{"compound": "Si–Fe pair (neutral atoms, isolated)", "system": "zero of energy at infinitely separated atoms, lowest electronic state obtained", "method": "scalar-relativistic MP2", "remark": "not checked against measurements; far from CCSD(T), as second order isn't enough", "interaction energy (1.2 Å apart) [eV]": 17.16, "interaction energy (1.3 Å apart) [eV]": 10.30, "interaction energy (1.4 Å apart) [eV]": 4.984, "interaction energy (1.5 Å apart) [eV]": 1.313, "interaction energy (1.6 Å apart) [eV]": 0.453, "interaction energy (1.8 Å apart) [eV]": -2.619}